Simulation summary

Crystal; System; Theory; Remark; s-channel spin population in the atom's projector augmented-wave sphere [electrons]; p-projected spin density integrated over the atomic PAW sphere [electrons]; Atomic d spin population ρd within the PAW radius [electrons]
amorphous InGaZnO4 of low density (5.24 g/cm³); "Zn atom (neighbours O at 1.90, 1.99 and 2.12 Å; nearest metal In at 2.96 Å; 2.27 Å from the defect) at an O vacancy (charge +1; the missing O was bonded to 1 In and 3 Zn; nearest metals In at 1.9 Å, Zn at 2.3 Å, Zn at 2.3 Å, Zn at 2.5 Å and Ga at 3.8 Å)"; LAK on r2SCAN geometries; "a learned potential made the glass; this form is never the stable one in HSE06"; 0.019; 0.014; 0.013